rhombohedral BiNaO6Ti2 in R3, no. 146 / DFT-LDA / theoretical smallest valence-to-conduction band gap at the same k-point 2.669 eV; vs expt.: Na0.5Bi0.5TiO3 (alloy, R3c): optical gap 3.03 eV (ceramic, direct-gap Tauc plot, UV-visible Tauc plot)
Be2Zn3Se4Te in R3m, -3% biaxial strain in the (11-20) plane / hybrid DFT (HSE06) / theoretical smallest valence-to-conduction band gap at the same k-point 2.561 eV / strain energy E_s 16.71 meV atom⁻¹ / direction-averaged in-plane stress σ_ip (positive for tension) -4.177 GPa